Simulation summary

The reaction O-[C3H9Si]* + Hf(OiPr)4 → O-Hf(OiPr)3* + [C3H9Si]OiPr (Hf(OiPr)4 = tetraisopropoxohafnium) at a full inhibitor layer of (dimethylamino)trimethylsilane (bound by SiMe3(NMe2) + H* → SiC3H9* + C2H7N; 2.5 per nm²), less one molecule per cell, on amorphous HfO2 surface with an OH density of 6.7 nm⁻² (1.19 nm² cell) was studied in ωB97M-V//r2SCAN+rVV10 (remark: not checked against measurements; one patch of a glass that a learned potential made), where its reaction energy with the products still adsorbed, referenced to the separated reactants equals -2.20 eV and its E(separated products) − E(separated reactants) equals -1.17 eV.